First-principles data

interstitial oxygen in amorphous InGaZnO4, mean across sites / DD-PBE0 (remark: a learned potential made the glass; not checked against measurements, and a related check on crystals missed) / (0/2-) thermodynamic transition level below the conduction band edge: 1.42 eV / (0/2-) thermodynamic transition level above the valence band edge: 2.02 eV